Relaxed structures from a DFT study of O on As's site at the Ga core of the Frank partial of vacancy type in GaAs (F-43m)

They can include metastable forms and reference structures, such as a clean host or a free molecule. Learned potentials proposed many of the starting structures, and made any amorphous part.

The defect in the dipole's cell (As307Ga308O, charge -1), relaxed in r2SCAN:
616
Lattice="21.3215 -21.2769 -1.8854 20.0624 21.2769 1.9412 0 0 16.0337" pbc="T T T"
Ga 26.294 -11.024 0.031
As 26.296 -8.569 0.035
Ga 28.539 -7.582 0.013
As 33.05 -7.391 0.005
Ga 7.868 -6.667 0.042
Ga 35.277 -6.253 0.049
As 28.52 -5.183 0.026
As 7.915 -4.193 0.031
Ga 30.566 -3.84 0.047
As 35.294 -3.734 0.045
Ga 10.276 -3.636 -0.032
Ga 3.364 -2.969 0.03
Ga 26.279 -1.259 0.047
As 3.514 -0.481 0.045
As 37.743 -0.363 0.048
As 19.119 -18.351 0.092
Ga 21.504 -17.583 0.094
As 21.592 -15.12 0.072
Ga 23.948 -14.333 0.061
Ga 16.945 -14.12 0.075
As 23.976 -11.87 0.051
As 16.999 -11.654 0.069
Ga 19.345 -10.96 0.065
Ga 12.427 -10.433 0.075
As 19.373 -8.511 0.064
As 12.441 -7.975 0.088
Ga 21.696 -7.761 0.055
Ga 14.807 -7.408 0.06
As 21.694 -5.319 0.058
As 14.835 -4.974 0.063
Ga 23.993 -4.545 0.051
Ga 17.179 -4.338 0.069
Ga 37.652 -2.859 0.055
As 24.023 -2.116 0.071
As 17.224 -1.918 0.091
Ga 19.539 -1.184 0.07
Ga 12.691 -0.602 0.095
Ga 14.938 2.119 0.218
As 12.582 1.733 0.868
Ga 9.473 7.605 1.779
As 7.367 6.2 1.936
As 14.09 7.67 1.924
As 9.531 10.069 1.866
Ga 11.678 11.39 1.898
Ga 27.467 -14.278 2.035
As 27.481 -11.776 2.041
Ga 29.692 -10.598 2.015
As 29.765 -8.139 2.033
Ga 25.154 -7.754 2.042
Ga 31.898 -6.754 2.041
As 25.154 -5.306 2.046
Ga 27.417 -4.359 2.03
As 31.891 -4.251 2.047
As 4.515 -3.857 2.03
Ga 6.9 -3.181 2.033
Ga 34.07 -2.943 2.045
As 27.711 -1.93 2.035
As 7.182 -0.663 2.023
As 34.092 -0.326 2.031
Ga 4.828 0.313 2.021
Ga 31.871 0.919 1.953
Ga 25.299 1.934 2.046
As 4.978 2.819 2.01
As 32.155 3.415 2.007
Ga 7.38 3.616 2.016
Ga 34.536 4.001 2.018
As 25.299 4.34 2.025
As 18.53 4.518 2.046
Ga 27.66 4.852 1.996
Ga 20.822 5.292 2.025
As 34.651 6.489 2.01
As 27.735 7.296 1.991
As 20.846 7.731 1.992
Ga 30.109 7.814 1.999
Ga 23.164 8.461 1.993
Ga 16.34 8.585 1.963
As 30.125 10.278 1.994
As 23.192 10.905 1.979
As 16.311 11.026 1.951
Ga 25.539 11.561 1.976
Ga 18.618 11.858 1.965
As 25.569 14.016 1.972
As 18.646 14.314 1.956
Ga 20.986 15.092 1.965
As 21.057 17.553 1.959
As 22.693 -18.413 2.101
Ga 17.943 -17.502 2.092
As 25.127 -15.145 2.067
As 18.068 -15.023 2.079
Ga 20.428 -14.283 2.077
As 20.482 -11.82 2.068
As 13.545 -11.364 2.069
Ga 22.819 -11.043 2.058
Ga 15.895 -10.736 2.073
As 22.843 -8.586 2.056
As 15.916 -8.284 2.075
As 8.96 -7.599 2.053
Ga 18.262 -7.634 2.069
Ga 11.306 -6.988 2.063
As 18.281 -5.197 2.074
As 11.318 -4.502 2.07
Ga 20.594 -4.462 2.065
Ga 13.724 -4.126 2.068
As 20.643 -2.025 2.075
As 13.687 -1.728 2.076
Ga 22.941 -1.256 2.071
Ga 16.061 -1.079 2.081
Ga 38.968 0.445 2.055
As 22.977 1.17 2.057
As 16.232 1.314 2.098
Ga 18.499 2.088 2.072
Ga 13.986 5.276 2.128
As 11.561 4.766 2.539
As 12.726 1.499 3.387
As 10.845 6.911 3.659
Ga 12.892 8.309 3.901
As 12.882 10.745 3.913
As 15.152 14.253 3.941
As 17.516 17.592 3.949
As 19.987 20.869 3.95
Ga 26.281 -11.029 4.047
As 26.285 -8.572 4.049
As 12.444 -7.962 4.045
Ga 28.516 -7.565 4.031
As 33.076 -7.447 4.046
As 28.497 -5.174 4.042
Ga 30.547 -3.855 4.044
Ga 3.365 -2.974 4.026
Ga 29.491 -1.702 4.025
As 3.518 -0.487 3.998
Ga 1.182 0.389 3.994
As 30.566 0.461 4.049
Ga 35.36 0.502 4.039
Ga 15.019 2.116 4.032
As 8.552 2.614 4.046
As 35.623 3.032 4.029
Ga 3.759 3.653 3.996
As 28.736 4.055 4.043
As 21.909 4.444 4.038
Ga 31.122 4.421 4.032
Ga 24.22 5.177 4.041
Ga 17.426 5.344 4.048
As 31.214 6.887 4.013
Ga 33.573 7.451 4.017
As 24.274 7.606 3.999
As 17.437 7.777 3.989
Ga 26.622 8.231 3.975
Ga 19.737 8.576 3.998
As 26.649 10.669 3.979
As 19.753 11.024 3.975
Ga 29.022 11.213 3.997
Ga 15.132 11.778 3.951
Ga 22.082 11.78 3.982
As 22.127 14.238 3.972
Ga 24.483 14.941 3.979
Ga 17.472 15.123 3.956
Ga 19.883 18.391 3.957
As 19.121 -18.352 4.097
Ga 21.505 -17.587 4.104
As 21.59 -15.124 4.084
Ga 23.945 -14.339 4.075
Ga 16.945 -14.123 4.082
As 23.967 -11.875 4.064
As 17.001 -11.657 4.075
Ga 19.347 -10.959 4.073
Ga 12.435 -10.419 4.059
As 19.377 -8.509 4.071
Ga 21.701 -7.759 4.062
Ga 14.806 -7.388 4.085
Ga 7.862 -6.661 4.057
Ga 35.283 -6.261 4.059
As 21.705 -5.316 4.064
As 14.826 -4.949 4.095
Ga 24.007 -4.544 4.053
Ga 17.175 -4.334 4.079
As 7.901 -4.184 4.062
As 35.294 -3.738 4.051
Ga 37.649 -2.857 4.063
As 24.072 -2.113 4.058
As 17.209 -1.913 4.07
Ga 26.35 -1.258 4.051
Ga 19.515 -1.172 4.06
Ga 12.697 -0.789 4.137
As 37.72 -0.361 4.055
Ga 8.252 0.107 4.148
As 26.397 1.129 4.063
As 19.543 1.259 4.097
Ga 21.848 2.01 4.056
As 15.159 4.512 4.09
Ga 10.266 -3.659 4.176
Ga 11.02 3.104 4.252
As 10.347 -1.238 4.817
Ga 28.633 1.763 4.834
Ga 9.56 7.35 5.789
As 9.601 9.898 5.835
As 7.354 6.155 5.902
As 13.983 7.551 5.941
Ga 11.688 11.336 5.928
Ga 27.502 -14.298 6.05
As 27.496 -11.791 6.039
Ga 29.721 -10.64 5.962
As 29.777 -8.164 6.009
Ga 31.895 -6.749 6.044
As 31.89 -4.242 6.046
As 4.477 -3.869 6.04
As 27.727 -1.928 6.05
Ga 22.923 -1.265 6.044
Ga 4.677 0.333 6.028
Ga 25.219 1.902 6.045
As 4.96 2.818 5.999
As 32.158 3.371 6.037
Ga 7.38 3.605 6.02
Ga 34.529 3.996 6.036
As 25.334 4.329 6.028
Ga 27.673 5.019 6.018
Ga 20.806 5.281 6.045
As 34.652 6.485 6.024
As 27.717 7.418 6.007
As 20.858 7.723 5.999
Ga 30.114 7.836 6.015
Ga 16.249 8.52 5.981
Ga 23.173 8.463 6.003
As 30.135 10.296 6.006
As 23.193 10.904 5.988
As 16.282 10.981 5.962
Ga 25.542 11.547 5.995
Ga 18.595 11.836 5.975
As 25.569 14.006 5.989
As 18.633 14.298 5.963
Ga 20.977 15.083 5.971
As 21.055 17.547 5.961
As 22.706 -18.41 6.111
Ga 17.951 -17.498 6.098
As 25.146 -15.145 6.076
As 18.069 -15.019 6.089
Ga 20.428 -14.28 6.086
As 20.482 -11.817 6.078
As 13.536 -11.342 6.077
Ga 22.817 -11.039 6.069
Ga 15.895 -10.747 6.079
As 22.843 -8.582 6.067
As 15.918 -8.302 6.077
Ga 25.152 -7.748 6.055
As 8.972 -7.602 6.059
Ga 18.262 -7.638 6.076
Ga 11.355 -7.115 6.077
As 25.154 -5.301 6.057
As 18.278 -5.203 6.078
As 11.404 -4.684 6.084
Ga 20.592 -4.467 6.067
Ga 27.416 -4.353 6.051
Ga 13.737 -4.023 6.102
Ga 6.841 -3.181 6.063
Ga 34.082 -2.956 6.058
As 20.618 -2.032 6.063
As 13.839 -1.576 6.146
Ga 16.184 -1.036 6.094
As 6.93 -0.646 6.083
As 34.138 -0.35 6.061
Ga 38.984 0.443 6.052
Ga 31.92 0.831 6.13
As 22.931 1.162 6.054
As 16.034 1.369 6.136
Ga 18.368 2.104 6.081
As 18.501 4.53 6.073
Ga 13.889 5.099 6.074
As 12.1 3.455 6.385
As 10.376 -1.202 7.344
Ga 28.636 1.764 7.329
As 10.702 6.889 7.85
Ga 12.826 8.232 7.944
As 12.865 10.696 7.949
Ga 26.296 -11.021 8.047
Ga 28.542 -7.574 8.027
As 28.523 -5.173 8.046
As 7.915 -4.191 8.048
Ga 30.565 -3.823 8.047
Ga 10.276 -3.635 7.986
Ga 3.364 -2.969 8.046
As 24.035 -2.11 8.036
Ga 26.295 -1.253 8.035
Ga 8.336 0.204 7.964
Ga 1.184 0.392 8.03
Ga 35.409 0.502 8.043
As 26.38 1.133 8.034
As 8.589 2.825 8.047
As 35.638 3.032 8.035
Ga 3.779 3.654 8.004
As 28.735 4.082 8.008
As 21.919 4.435 8.043
Ga 31.127 4.419 8.028
Ga 24.228 5.171 8.021
As 31.216 6.888 8.023
Ga 33.571 7.466 8.022
As 24.269 7.601 8.013
As 17.445 7.776 7.982
Ga 26.62 8.216 8.04
Ga 19.742 8.573 7.992
As 26.645 10.659 8.014
As 19.752 11.021 7.98
Ga 29.012 11.215 8.006
Ga 15.113 11.762 7.96
Ga 22.079 11.776 7.99
As 15.147 14.244 7.955
As 22.118 14.231 7.979
Ga 24.468 14.935 7.985
Ga 17.47 15.12 7.964
As 17.519 17.592 7.954
Ga 19.891 18.393 7.963
As 20.017 20.871 7.952
As 19.129 -18.348 8.102
Ga 21.51 -17.581 8.108
As 21.596 -15.118 8.088
Ga 23.951 -14.33 8.077
Ga 16.953 -14.113 8.094
As 23.978 -11.868 8.068
As 17.003 -11.649 8.087
Ga 19.349 -10.955 8.083
Ga 12.425 -10.433 8.093
As 26.299 -8.565 8.053
As 19.376 -8.507 8.081
As 12.441 -7.975 8.105
Ga 21.699 -7.757 8.072
Ga 14.807 -7.407 8.076
As 33.049 -7.391 8.081
Ga 7.867 -6.665 8.059
Ga 35.278 -6.256 8.071
As 21.698 -5.315 8.071
As 14.836 -4.974 8.079
Ga 23.997 -4.54 8.057
Ga 17.18 -4.338 8.085
As 35.297 -3.739 8.068
Ga 37.654 -2.862 8.071
As 17.226 -1.917 8.11
Ga 19.541 -1.183 8.091
Ga 12.691 -0.602 8.115
As 3.515 -0.481 8.057
As 37.752 -0.365 8.059
As 19.542 1.249 8.052
Ga 21.839 2.001 8.053
As 15.099 4.527 8.118
Ga 17.38 5.346 8.081
Ga 29.509 -1.676 8.195
As 30.57 0.497 8.239
Ga 14.936 2.121 8.235
Ga 10.727 4.378 8.166
As 12.583 1.733 8.888
Ga 9.472 7.604 9.812
As 14.09 7.669 9.944
As 9.53 10.068 9.907
Ga 11.677 11.39 9.946
Ga 29.685 -10.561 10.045
Ga 27.394 -4.338 10.036
As 4.513 -3.853 10.049
As 27.632 -1.916 9.973
As 7.18 -0.662 10.04
Ga 4.825 0.314 10.037
Ga 25.252 1.929 10.032
As 4.976 2.819 10.028
Ga 7.38 3.616 10.036
Ga 34.566 4.011 10.045
As 25.305 4.335 10.04
Ga 20.821 5.288 10.044
As 7.366 6.199 9.96
As 34.662 6.497 10.027
As 27.731 7.28 10.03
As 20.845 7.729 10.01
Ga 30.097 7.826 10.018
Ga 23.162 8.458 10.015
Ga 16.34 8.585 9.981
As 30.121 10.286 10.012
As 23.191 10.903 9.998
As 16.311 11.026 9.968
Ga 25.535 11.569 10.004
Ga 18.618 11.858 9.981
As 25.567 14.022 9.993
As 18.646 14.313 9.971
Ga 20.986 15.092 9.981
As 21.057 17.553 9.974
As 22.695 -18.408 10.119
Ga 17.967 -17.496 10.109
As 25.13 -15.138 10.085
As 18.079 -15.018 10.096
Ga 20.437 -14.277 10.095
Ga 27.468 -14.266 10.056
As 20.488 -11.815 10.086
As 27.483 -11.758 10.062
As 13.538 -11.374 10.085
Ga 22.823 -11.037 10.075
Ga 15.89 -10.74 10.09
As 22.847 -8.583 10.073
As 15.914 -8.287 10.091
As 29.761 -8.088 10.062
Ga 25.156 -7.748 10.061
As 8.958 -7.597 10.071
Ga 18.261 -7.636 10.085
Ga 11.305 -6.989 10.08
Ga 31.868 -6.659 10.089
As 25.146 -5.304 10.058
As 18.281 -5.198 10.089
As 11.318 -4.503 10.087
Ga 20.596 -4.464 10.079
Ga 13.724 -4.127 10.085
As 31.826 -4.131 10.124
Ga 6.899 -3.181 10.051
Ga 34.059 -2.953 10.062
As 20.668 -2.029 10.085
As 13.69 -1.73 10.094
Ga 22.98 -1.27 10.077
Ga 16.065 -1.081 10.1
As 34.196 -0.339 10.057
Ga 38.993 0.448 10.058
As 22.948 1.16 10.058
As 16.238 1.313 10.109
Ga 18.507 2.085 10.082
As 32.188 3.437 10.066
As 18.529 4.516 10.061
Ga 27.678 4.825 10.071
Ga 13.988 5.275 10.146
Ga 32.068 0.953 10.29
As 11.563 4.761 10.56
As 12.731 1.497 11.404
As 10.849 6.906 11.683
Ga 12.896 8.304 11.925
As 12.889 10.739 11.946
Ga 28.555 -7.39 12.048
Ga 3.364 -2.971 12.045
As 3.519 -0.484 12.017
Ga 1.185 0.393 12.012
O 31.513 0.418 12.043
Ga 35.463 0.49 12.05
Ga 15.027 2.112 12.046
As 35.66 3.028 12.044
Ga 3.76 3.658 12.014
As 28.767 3.811 12.025
Ga 31.099 4.435 12.037
As 31.192 6.891 12.027
Ga 33.562 7.437 12.032
As 24.273 7.593 12.017
As 17.438 7.775 12.005
Ga 26.622 8.222 12.002
Ga 19.737 8.574 12.015
As 26.646 10.663 12.002
As 19.753 11.024 11.992
Ga 29.015 11.215 12.015
Ga 15.137 11.778 11.971
Ga 22.081 11.78 11.999
As 22.127 14.239 11.989
As 15.156 14.252 11.962
Ga 24.481 14.946 11.999
Ga 17.475 15.121 11.972
As 17.519 17.589 11.963
Ga 19.886 18.39 11.973
As 20.003 20.868 11.961
As 19.131 -18.347 12.121
Ga 21.514 -17.579 12.125
As 21.599 -15.113 12.102
Ga 23.955 -14.32 12.092
Ga 16.952 -14.117 12.096
As 23.985 -11.85 12.081
As 17.003 -11.654 12.091
Ga 19.348 -10.957 12.089
Ga 26.3 -10.976 12.064
Ga 12.428 -10.428 12.074
As 19.376 -8.509 12.088
As 26.331 -8.501 12.066
As 12.441 -7.969 12.061
Ga 21.7 -7.761 12.078
Ga 14.803 -7.391 12.101
As 33.066 -7.415 12.061
Ga 7.86 -6.662 12.075
Ga 35.283 -6.253 12.076
As 21.699 -5.32 12.081
As 14.826 -4.952 12.111
As 28.579 -4.945 12.059
Ga 24 -4.549 12.069
Ga 17.175 -4.337 12.095
As 7.9 -4.184 12.08
As 35.295 -3.735 12.068
Ga 30.484 -3.258 12.063
Ga 37.655 -2.867 12.08
As 24.11 -2.126 12.076
As 17.223 -1.916 12.085
Ga 19.537 -1.179 12.076
Ga 26.397 -1.248 12.061
Ga 29.843 -0.703 12.092
As 37.789 -0.371 12.069
As 26.235 1.126 12.088
As 19.54 1.253 12.112
Ga 21.843 2 12.074
As 8.553 2.613 12.064
As 21.906 4.435 12.055
As 15.162 4.507 12.105
Ga 24.218 5.159 12.057
Ga 17.427 5.342 12.065
Ga 10.266 -3.66 12.193
Ga 12.697 -0.792 12.152
Ga 8.25 0.107 12.166
Ga 11.023 3.099 12.269
Ga 28.544 1.406 12.737
As 10.346 -1.238 12.832
Ga 32.105 0.904 13.811
Ga 9.557 7.362 13.805
As 7.354 6.162 13.919
As 9.6 9.916 13.851
Ga 11.683 11.361 13.944
Ga 29.714 -10.605 13.966
As 29.772 -8.117 14.013
Ga 31.866 -6.662 14.028
As 31.827 -4.132 14.003
As 34.23 -0.353 14.047
Ga 4.676 0.335 14.048
As 4.96 2.821 14.017
As 32.187 3.407 14
Ga 7.38 3.608 14.036
Ga 34.56 4.006 14.037
As 25.333 4.307 14.044
Ga 27.702 4.901 13.97
As 34.66 6.491 14.038
As 27.721 7.33 13.996
As 13.992 7.539 13.957
As 20.857 7.72 14.016
Ga 30.098 7.833 14.028
Ga 16.252 8.518 13.998
Ga 23.172 8.457 14.017
As 30.125 10.291 14.022
As 23.193 10.901 14.005
As 16.287 10.98 13.98
Ga 25.541 11.548 14.011
Ga 18.598 11.836 13.992
As 25.567 14.008 14.006
As 18.636 14.299 13.98
Ga 20.978 15.085 13.988
As 21.055 17.548 13.979
As 22.706 -18.408 14.133
Ga 17.949 -17.498 14.119
As 25.148 -15.139 14.093
As 18.068 -15.019 14.105
Ga 20.427 -14.28 14.102
Ga 27.501 -14.287 14.064
As 20.482 -11.817 14.094
As 27.497 -11.775 14.052
As 13.532 -11.348 14.092
Ga 22.816 -11.038 14.084
Ga 15.892 -10.751 14.095
As 22.841 -8.584 14.083
As 15.916 -8.305 14.094
Ga 25.149 -7.749 14.07
As 8.971 -7.606 14.076
Ga 18.259 -7.641 14.093
Ga 11.354 -7.117 14.092
As 25.138 -5.308 14.079
As 18.276 -5.206 14.096
As 11.404 -4.686 14.1
Ga 20.59 -4.472 14.086
Ga 27.386 -4.349 14.081
Ga 13.737 -4.025 14.118
As 4.476 -3.868 14.058
Ga 6.84 -3.182 14.081
Ga 34.065 -2.961 14.072
As 20.636 -2.039 14.084
Ga 22.952 -1.283 14.07
Ga 16.188 -1.039 14.106
As 6.929 -0.646 14.101
Ga 39.001 0.447 14.083
As 22.889 1.144 14.092
Ga 25.161 1.887 14.113
Ga 18.373 2.1 14.101
As 18.5 4.527 14.09
Ga 13.893 5.09 14.091
Ga 20.805 5.277 14.062
As 27.619 -1.932 14.157
As 13.841 -1.578 14.16
As 16.038 1.366 14.154
As 12.103 3.447 14.403
Ga 28.62 1.717 15.213
As 10.376 -1.203 15.359
As 30.632 0.445 15.846
Ga 29.505 -1.698 15.919
As 10.706 6.886 15.858
As 12.872 10.691 15.949
Ga 8.337 0.203 15.98
Ga 3.78 3.658 16.023
As 28.742 4.017 15.995
Ga 31.123 4.409 16.021
Ga 24.229 5.168 16.032
As 31.211 6.879 16.023
Ga 33.566 7.459 16.037
As 24.271 7.597 16.027
As 17.446 7.776 16
Ga 12.829 8.228 15.952
Ga 26.628 8.192 16.02
Ga 19.743 8.573 16.009
As 26.648 10.641 16.015
As 19.753 11.021 15.997
Ga 29.011 11.21 16.024
Ga 15.117 11.764 15.974
Ga 22.079 11.776 16.004
As 15.15 14.246 15.969
As 22.118 14.232 15.996
Ga 24.468 14.936 16.002
Ga 17.472 15.119 15.982
As 17.521 17.591 15.974
Ga 19.893 18.393 15.983
As 20.027 20.872 15.977
Ga 1.182 0.393 16.056
Ga 35.396 0.505 16.081
As 26.389 1.125 16.071
As 19.536 1.248 16.083
Ga 21.833 1.999 16.095
As 8.59 2.825 16.062
As 35.634 3.033 16.054
As 21.918 4.433 16.059
As 15.101 4.525 16.137
Ga 17.381 5.345 16.099
Ga 10.727 4.376 16.178
